Simulation summary

HSE06 hybrid DFT predicts that CaRhNiGe$_2$ (space group I-4m2) has a formation energy of -0.70 eV/atom.
r2SCAN meta-GGA gives RbTl$_2$NbSe$_4$ (space group I-42m) a lowest optical phonon at the zone centre (negative if imaginary) of 25.81 cm⁻¹, a mean electronic relative permittivity of 5.949, a long-wavelength refractive index (mean over directions) of 2.439 and a birefringence (extraordinary less ordinary index) of -0.373.
DFT (PBEsol) predicts that TaRuCu$_4$ (space group F-43m) (remark: without LO-TO splitting) has a highest zone-center phonon of 405 cm-1.
PET-OMat-S+D3(BJ) (machine-learned potential) gives CsBaCl$_3$ (space group P4/mbm) a bulk modulus of 18 GPa.
AM05 gives Sr2Ca4Te5Se (space group C2/m) (remark: doubtful: it includes the strain energy of another functional's geometry) a formation energy of -1.69 eV/atom.
DFT (PBEsol) gives iridium monoboride (space group Pnma) a volume of 11.1 Å³/atom.
r2SCAN meta-GGA gives Bi$_4$O$_7$ (space group P-1) (-2% biaxial strain in the (001) plane) a longest distance from O to its first shell of neighbours of 2.629 Å.
r2SCAN meta-GGA gives LuInSb2O8 (space group Cm) an electron effective mass of 0.34 m_e.
HSE06 hybrid DFT predicts that L12 Au$_3$Ni has a lowest optical phonon at the zone centre (negative if imaginary) of 88.90 cm⁻¹.
revTPSS predicts that CaMgS$_2$ (space group Cmcm) has an electron effective mass of 0.57 m_e.
GW (G0W0 from r2SCAN) gives chalcopyrite CuBSe2 (space group I-42d) a theoretical band gap of 2.08 eV.
r2SCAN meta-GGA predicts that Zn$_2$Mg$_2$SeTe$_3$ (space group R3m) (+1% uniaxial strain along [11-20]) has a lowest optical phonon at the zone centre (negative if imaginary) of 32.07 cm⁻¹.